Simulation summary

With r²SCAN, we obtain for La2Si3O9 in P63/m (at a temperature of 300 K) a lattice thermal conductivity along the a axis within a single 100 nm grain of 2.5 W/m·K, a lattice thermal conductivity κ_L of an individual 100 nm crystallite along the b axis of 2.5 W/m·K and a c-axis κ_ph within one 100 nm crystallite of 2.2 W/m·K. Calculations on NiMnO2(OH) in Cmc21 (at a temperature of 600 K) with r2SCAN+U yield a lattice thermal conductivity along the a axis within a single 100 nm grain of 13 W/m·K, a lattice thermal conductivity κ_L of an individual 100 nm crystallite along the b axis of 3.4 W/m·K and a c-axis κ_ph within one 100 nm crystallite of 4.6 W/m·K. Calculations on NaSr3Gd(PO4)3F in P-3 (at 300 K) with r²SCAN yield a lattice thermal conductivity along the a axis within a single 100 nm grain of 1.2 W/m·K, a lattice thermal conductivity κ_L of an individual 100 nm crystallite along the b axis of 1.2 W/m·K and a c-axis κ_ph within one 100 nm crystallite of 1.3 W/m·K. With r²SCAN, we obtain for Gd5O4(SeO3)2Br3 in C2/m (at a temperature of 300 K) a lattice thermal conductivity along the a axis within a single 100 nm grain of 0.96 W/m·K, a lattice thermal conductivity κ_L of an individual 100 nm crystallite along the b axis of 1.3 W/m·K and a c-axis κ_ph within one 100 nm crystallite of 0.47 W/m·K. With r²SCAN, we obtain for monoclinic Y2MoO6 (at a temperature of 600 K) a lattice thermal conductivity along the a axis within a single 100 nm grain of 1.7 W/m·K, a lattice thermal conductivity κ_L of an individual 100 nm crystallite along the b axis of 1.6 W/m·K and a c-axis κ_ph within one 100 nm crystallite of 2.0 W/m·K. Calculations on Ag4SnP10 in R3m (at a temperature of 600 K) with r²SCAN (remark: metallic, and in good metals electrons carry most of the heat; the lattice part leaves out scattering by electrons, so may be too high) yield a lattice thermal conductivity along the a axis within a single 100 nm grain of 0.84 W/m·K, a lattice thermal conductivity κ_L of an individual 100 nm crystallite along the b axis of 0.84 W/m·K and a c-axis κ_ph within one 100 nm crystallite of 0.92 W/m·K. With r2SCAN+rVV10, we obtain for MnHfSe4 in P2/m (at a temperature of 300 K) a lattice thermal conductivity along the a axis within a single 100 nm grain of 3.0 W/m·K, a lattice thermal conductivity κ_L of an individual 100 nm crystallite along the b axis of 5.9 W/m·K and a c-axis κ_ph within one 100 nm crystallite of 0.59 W/m·K. With r2SCAN+U, we obtain for Ba3NiTa2O9 in P-3m1 (at 300 K) a lattice thermal conductivity along the a axis within a single 100 nm grain of 4.6 W/m·K, a lattice thermal conductivity κ_L of an individual 100 nm crystallite along the b axis of 4.6 W/m·K and a c-axis κ_ph within one 100 nm crystallite of 3.7 W/m·K.